Simulation summary

At the DFT-PBE level, PdPt3GeSi3 (Pm) shows a density of states N(E) averaged over approximately EF ± 0.2 eV of 0.259 states/eV per atom.

According to PET-OMAD-S (machine-learned potential), Ru2CTe (Pmn21) (-0.8% biaxial strain in the (001) plane) has an energy difference ΔE with respect to the unstrained lattice of 1.262 meV/atom and a ⟨σ∥⟩ (tension positive) of -1.628 GPa.